Simulation summary

At the r2SCAN+rVV10 level, rhombohedral potassium sodium scandium bromide K3Na3ScBr8 in R-3m shows an effective DOS N$_{v}$ (T = 300 K) of 8.5e+20 per cm³.